Simulation summary

Task: estimate the TASK result for rhombohedral calcium iodide (space group R-3m).
Answer: calculated direct gap Eg,dir 5.628 eV

Q: What does DD-RSH-CAM give for monoclinic Cd2BaK2O4 (space group C2/m)?
A: The calculated direct gap Eg,dir is 4.241 eV.

Task: estimate the DFT (LDA) result for RbTaSCl4 (space group C2).
Answer: calculated direct gap Eg,dir 2.250 eV

Q: What does DFT-r2SCAN give for cubic GaIrZrMg (space group F-43m)?
A: The calculated direct gap Eg,dir is 1.498 eV.

Task: estimate the HISS result for trigonal Ge2P2Te5 (space group P-3m1) (at the lattice parameters of Ge2As2Te5).
Answer: calculated direct gap Eg,dir 0.561 eV

Q: What does DFT-PBEsol give for cubic ZrCaH6 (space group Fm-3m)?
A: The calculated direct gap Eg,dir is 1.984 eV.

Task: estimate the WC result for GaNbO4 (space group F-43m) (+1.5% uniaxial strain along [110], other dimensions held).
Answer: calculated direct gap Eg,dir 5.188 eV

Q: What does DD-r2SCANH give for rhombohedral KF3 (space group R-3m)?
A: The calculated direct gap Eg,dir is 6.958 eV.

Task: estimate the DFT-r2SCAN result for Al3BP4 (space group R3m).
Answer: calculated direct gap Eg,dir 1.456 eV

Task: estimate the mBJ result for orthorhombic ordered YSc0.5In0.5N2 (space group Cmmm) (-3% strain applied along the [010] axis).
Answer: calculated direct gap Eg,dir 1.749 eV

Task: estimate the DFT-HSE06 result for BaPb3O4 (space group I4mm) (+1.5% uniaxial strain along [100]).
Answer: calculated direct gap Eg,dir 3.052 eV

Q: What does GW (G0W0@PBE) give for NaLiSrSiO4 (space group I-4) (-1% biaxial strain in the (001) plane)?
A: The calculated direct gap Eg,dir is 7.480 eV.